Computed values

orthorhombic Pr2Ru3Ge5 (space group Ibam, No. 72)
functional: DFT-r2SCAN
number of 4p electrons per germanium atom in filled states: 2.6
occupied Ge 4p band center relative to the Fermi level: -3.43 eV